First-principles data

DFT (r2SCAN) predicts that the cesium protactinium oxide Cs$_2$Pa$_3$O$_8$ in C2/m has a shortest Pa–O bond length of 2.17 Å and a shortest Cs–O bond length of 2.98 Å.